| Formula | System | Theory | Remark | Result |
|---|---|---|---|---|
| amorphous SiO₂ with 4.1 OH/nm² | reaction Mo(CO)6 → Mo(CO)5* + CO at a full inhibitor layer of trimethoxy(phenyl)silane (bound by SiPh(OMe)3 + H* → SiC8H11O2* + CH4O; 2.1 per nm²), less one molecule per cell,, 1.45 nm² surface unit cell, gas-phase pressure of 10 Pa | transition-state theory on optB88-vdW//r2SCAN+rVV10 | not checked against measurements; one patch of a glass that a learned potential made; the reference layer relaxed to a lower form; the slab has a lower form; with estimated vibrations | log10(r_net / s⁻¹) per site at 150 °C, competing reactions neglected -4.4; log10(r_net / s⁻¹) per site at 250 °C, competing reactions neglected -3.6; log10(r_net / s⁻¹) per site at 350 °C, competing reactions neglected -3.1 |
| amorphous Al2O3 with 7.2 OH per nm² | reaction O-H* + MoOCl4 → O-MoOCl3* + HCl at a full inhibitor layer of (dimethylamino)trimethylsilane (bound by SiMe3(NMe2) + H* → SiC3H9* + C2H7N; 2.7 per nm²), 1.11 nm² cell, gas at 10 Pa | transition-state theory on rev-vdW-DF2//r2SCAN+rVV10 | not checked against measurements; one patch of a glass that a learned potential made; the slab has a lower form; with estimated vibrations | log10(r_net / s⁻¹) per site at 250 °C, competing reactions neglected -8.1; log10(r_net / s⁻¹) per site at 400 °C, competing reactions neglected -6.4; log10(r_net / s⁻¹) per site at 550 °C, competing reactions neglected -5.2 |
| W (110), bare | reaction MoCp2H2 → MoH(C5H5)2* + H* (MoCp2H2 = bis(cyclopentadienyl)dihydridomolybdenum) at a full inhibitor layer of acetic acid (bound by AcOH → C2H3O2* + ½ H2; 7.4 per nm²), 1.48 nm² surface unit cell, gas-phase pressure of 10 Pa | transition-state theory on optB88-vdW//r2SCAN+rVV10 | not checked against measurements; from a constrained structure, not a true saddle; the final products' energy is unknown; the inhibitors move aside, over an unknown barrier; with estimated vibrations | log10(r_net / s⁻¹) per site at 150 °C, competing reactions neglected -57.6; log10(r_net / s⁻¹) per site at 250 °C, competing reactions neglected -46.8; log10(r_net / s⁻¹) per site at 350 °C, competing reactions neglected -39.4 |
| hydroxylated m-HfO₂(1̄11) (2.3 terminal OH/nm², 2.3 bridging OH/nm²) | reaction HfCl4 → HfCl3* + Cl*, 1.31 nm² surface unit cell, gas-phase pressure of 10 Pa | transition-state theory on HSE06-D3(BJ)//r2SCAN+rVV10 | r2SCAN+rVV10 missed its lab check on sticking probabilities; a higher saddle may lie on the way; other bonds change too; the product can fall back, so it assumes a further step that takes 1 s | log10(r_net / s⁻¹) per site at 150 °C, competing reactions neglected -1.4; log10(r_net / s⁻¹) per site at 250 °C, competing reactions neglected -1.2; log10(r_net / s⁻¹) per site at 350 °C, competing reactions neglected -1.1; log10(r_net / s⁻¹) per site at 450 °C, competing reactions neglected -1.0 |
| bare Ru(0001) | reaction SiMe2(C2H4CF3)(NMe2) → C7H15F3NSi* + H* (by C-H scission; SiMe2(C2H4CF3)(NMe2) = (dimethylamino)dimethyl(3,3,3-trifluoropropyl)silane), 1.01 nm² cell, gas at 10 Pa | transition-state theory on r2SCAN+rVV10 | this method missed its lab check on sticking probabilities; assumes that the H is carried off; crowded by its periodic images | log10(r_net / s⁻¹) per site at 150 °C, competing reactions neglected 4.3; log10(r_net / s⁻¹) per site at 250 °C, competing reactions neglected 4.2; log10(r_net / s⁻¹) per site at 350 °C, competing reactions neglected 4.2; log10(r_net / s⁻¹) per site at 450 °C, competing reactions neglected 4.1 |
| bare Cu(111) | reaction Ru(tmm)(CO)3 → Ru(tmm)(CO)2* + CO* (Ru(tmm)(CO)3 = tricarbonyl(trimethylenemethane)ruthenium) at a full inhibitor layer of pivalic acid (bound by tBuCOOH → C5H9O2* + ½ H2; 3.4 per nm²), less one molecule per cell,, 1.48 nm² cell, gas at 10 Pa | transition-state theory on r2SCAN+rVV10 | not checked against measurements; an unconfirmed saddle; the inhibitors move aside, over an unknown barrier; the product can fall back, so it assumes a further step that takes 1 s; with estimated vibrations | log10(r_net / s⁻¹) per site at 150 °C, competing reactions neglected 0.9; log10(r_net / s⁻¹) per site at 250 °C, competing reactions neglected -1.1; log10(r_net / s⁻¹) per site at 350 °C, competing reactions neglected -3.0 |
| Si(100) (2×1) reconstructed surface with every dimer atom capped by one H | reaction Mo(CO)6 → Mo(CO)5* + CO, 1.18 nm² surface unit cell, gas-phase pressure of 10 Pa | transition-state theory on HSE06-D3(BJ)//r2SCAN+rVV10 | r2SCAN+rVV10 missed its lab check on sticking probabilities | log10(r_net / s⁻¹) per site at 150 °C, competing reactions neglected -10.0; log10(r_net / s⁻¹) per site at 250 °C, competing reactions neglected -7.9; log10(r_net / s⁻¹) per site at 350 °C, competing reactions neglected -6.5; log10(r_net / s⁻¹) per site at 450 °C, competing reactions neglected -5.4 |
| bare (100) face of TiN | reaction Ru(tmm)(CO)3 → Ru(tmm)(CO)2* + CO* (Ru(tmm)(CO)3 = tricarbonyl(trimethylenemethane)ruthenium) at a full inhibitor layer of benzenethiol (bound by PhSH → C6H5S* + ½ H2; 2.8 per nm²), 1.78 nm² surface unit cell, gas-phase pressure of 10 Pa | transition-state theory on optB88-vdW//r2SCAN+rVV10 | not checked against measurements; a higher saddle may lie on the way; from a constrained structure, not a true saddle; its electronic state is in doubt; other bonds change too; the product can fall back, so it assumes a further step that takes 1 s; with estimated vibrations | log10(r_net / s⁻¹) per site at 150 °C, competing reactions neglected -13.4; log10(r_net / s⁻¹) per site at 250 °C, competing reactions neglected -13.4; log10(r_net / s⁻¹) per site at 350 °C, competing reactions neglected -13.4 |
| amorphous Si3N4 with 4.3 NH2 and 4.3 NH per nm² | reaction N-H* + Hf(NEtMe)4 → N-Hf(NEtMe)3* + HNEtMe (Hf(NEtMe)4 = tetrakis(ethylmethylamido)hafnium) at a full inhibitor layer of acetic acid (bound by AcOH + NH2* → C2H3O2* + NH3; 4.3 per nm²), less one molecule per cell,, 1.16 nm² cell, gas at 10 Pa | transition-state theory on rev-vdW-DF2//r2SCAN+rVV10 | not checked against measurements; crowded by its periodic images; its edge-sharing tetrahedra may be unusually reactive; one patch of a glass that a learned potential made; the slab has a lower form; with estimated vibrations | log10(r_net / s⁻¹) per site at 150 °C, competing reactions neglected -9.9; log10(r_net / s⁻¹) per site at 250 °C, competing reactions neglected -8.9; log10(r_net / s⁻¹) per site at 350 °C, competing reactions neglected -8.2 |
| Mo (110), bare | reaction C2H5O* + H2O → EtOH + OH* at a full inhibitor layer of ethanol (bound by EtOH → C2H5O* + ½ H2; 5.9 per nm²), 1.54 nm² surface unit cell, gas-phase pressure of 10 Pa | transition-state theory on rev-vdW-DF2//r2SCAN+rVV10 | r2SCAN+rVV10 missed its lab check on layers' densities and losses; a barrierless path may exist; includes a rearrangement of the surface; the loss may only thin the layer; the reference surface relaxed to a lower form | log10(r_net / s⁻¹) per site at 150 °C, competing reactions neglected 3.0; log10(r_net / s⁻¹) per site at 250 °C, competing reactions neglected 3.5; log10(r_net / s⁻¹) per site at 350 °C, competing reactions neglected 3.7; log10(r_net / s⁻¹) per site at 450 °C, competing reactions neglected 3.6 |
| amorphous MoO3 with 4.1 OH per nm² (a model of molybdenum's native oxide) | reaction O-H* + MoO2Cl2 → O-MoO2Cl* + HCl at a full inhibitor layer of (dimethylamino)trimethylsilane (bound by SiMe3(NMe2) + H* → SiC3H9* + C2H7N; 2.7 per nm²), less one molecule per cell,, 1.46 nm² cell, gas at 10 Pa | transition-state theory on ωB97M-V//r2SCAN+rVV10 | not checked against measurements; a structure isn't fully relaxed; from a constrained structure, not a true saddle; one patch of a glass that a learned potential made; with estimated vibrations | log10(r_net / s⁻¹) per site at 250 °C, competing reactions neglected -0.2; log10(r_net / s⁻¹) per site at 400 °C, competing reactions neglected -0.4; log10(r_net / s⁻¹) per site at 550 °C, competing reactions neglected -0.4 |